Calculations on Ti5NiSn2 [Pm] with r2SCAN meta-GGA yield a mean atoms-in-molecules (AIM) charge on Ti of 0.72 e, a mean atoms-in-molecules (AIM) charge on Ni of -0.89 e and a mean atoms-in-molecules (AIM) charge on Sn of -1.36 e.
With r2SCAN meta-GGA, we obtain for NiCoSe6 [P-1] a maximum spin moment within an atomic sphere of 0.73 Bohr magnetons.
With r2SCAN meta-GGA, we obtain for Ba6Rh2PtAu [R3] a computed electronic band gap Eg with SOC included of 0.00 eV.
With r²SCAN+SOC, we obtain for V2RuIr [P2_1/m] a MAE density of 0.30 MJ/m³, an E_MCA of 0.10 meV per magnetic atom and a spin magnetization μ₀M of 0.12 T.
With r2SCAN meta-GGA, we obtain for Y2Rh2Ir3B4 [Fmmm] an interband contribution to ε2 at 3 eV of 11 and an interband contribution to ε2 at 5 eV of 9.5.
Calculations on KAgHfSe2S [P2_1/m] with r²SCAN+SOC yield a r2SCAN gap with SOC of 1.18 eV.
With r2SCAN meta-GGA, we obtain for CdPaTaO6 [P-31c] a cell volume per atom of 13.9 Å^3/atom.
Calculations on KPuO4 [C2/c] with r²SCAN+U yield a cell volume per atom of 16.0 Å^3/atom.
With r2SCAN meta-GGA, we obtain for LaCu2InO4 [P-3m1] a bulk modulus divided by modulus of rigidity of 4.85, a speed of longitudinal sound waves of 5.05 km/s, a transverse speed of sound of 2.03 km/s, a mean sound velocity vm of 2.30 km/s, a Debye temperature θD of 272 K and a minimum lattice thermal conductivity κ_min of 0.80 W/m-K.
With HSE06 hybrid DFT, we obtain for CsZnPuTe3 [Cmcm] a computed minimum direct band gap of 1.84 eV.
Calculations on ScMg8 [I4/mmm] with r2SCAN meta-GGA yield a resistivity × MFP, worst axis of 17.0 ×10⁻¹⁶ Ω m².
With r2SCAN meta-GGA, we obtain for SrPd4Al6 [P-6m2] a cell volume per atom of 17.2 Å^3/atom.